r²SCAN+D4 gives Ga3Al2N2P3 (space group Cm, #8) a calculated band gap of 0.49 eV.